Simulation summary

a-InGaZnO₄ (cooling rate 270 K/ps), metal with a share of the trapped electrons at an O vacancy (charge 0) by LAK on r2SCAN geometries (remark: such values missed their lab check, which had only other elements; a learned potential made the glass; some sites aren't minima in HSE06; some sites include a lasting rearrangement of the glass) => mean magnitude of the ¹¹⁵In quadrupolar coupling constant C_Q over 28 sites where that atom is In 245 MHz, minimum magnitude of the ¹¹⁵In quadrupolar coupling constant C_Q over 28 In sites 112 MHz, ¹¹⁵In nuclear quadrupole coupling constant C_Q (absolute value, maximum over 28 indium sites) 406 MHz, 1σ scatter of absolute ¹¹⁵In C_Q values over 28 sites occupied by In 83 MHz, average absolute ¹¹⁵In quadrupole coupling constant C_Q for the 5 sites where In is bonded to 3 O 312 MHz, average absolute ¹¹⁵In quadrupole coupling constant C_Q for the 16 sites where In is bonded to 4 O 230 MHz